Simulation summary

According to HISS, a (110)-oriented slab of InPtZn (about 11 Å thick) has an E$_{vac}$ − E$_F$ of 4.37 eV.